Calculated properties

compound, symmetry, theory, volume [A^3/atom]
monoclinic YSc2In3Te6, C2/m, mBEEF, 32.3
ScMn2Al4, I4/mmm, GGA-PBEsol, 14.7
monoclinic Y4CNS2, P2/m, HISS, 18.1
orthorhombic Sc4C2SSe, Amm2, GGA-PBEsol, 15.4
TaRh5Ga4, P4/mmm, r²SCAN, 13.9
monoclinic In5AlAs4Sb2, Pm, SG4, 29.3
Cd3Zn2S3Se2, Imm2, r²SCAN, 24.2
monoclinic SrMgZn2Ga2, C2/m, MACE-MPA-0 (machine-learned potential), 21.3
monoclinic PbMnBr4, P2/m, r2SCAN+D3(BJ), 31.0
orthorhombic CoRu2PtNi3, Imm2, r²SCAN, 12.3
monoclinic Mg3MoN4, C2/m, GGA-PBEsol, 12.1
hexagonal Hf6AlAs2, P-62m, PET-OMat-S (machine-learned potential), 19.7
monoclinic CdPbAsP, Cc, PET-OMat-S (machine-learned potential), 29.5
trigonal Ru2BiO6, P-31m, MACE-MPA-0 (machine-learned potential), 13.2
tetragonal Pt2Pd3Cu, P4/mmm, EAM (force field), 14.3
orthorhombic LiScRu2O6, Pmc2_1, r²SCAN, 10.0
β-PtO2, -, SevenNet-0 (machine-learned potential), 11.3
tetragonal Ti3WFe2, P4/mmm, MACE-MPA-0 (machine-learned potential), 14.1
cubic K2NaGaH6, Fm-3m, r²SCAN, 13.0
tetragonal K2TlVSe4, I-42m, HSE06, 31.3
trigonal ScTlGeCl6, P312, PET-OMat-S (machine-learned potential), 31.4
monoclinic LaY4As5, C2/m, GGA-PBEsol, 24.7
orthorhombic K2Ag2ZrTe4, C222, SevenNet-l3i5 (machine-learned potential), 35.3
triclinic Ti2TaNb3, P-1, PET-OMat-S (machine-learned potential), 17.9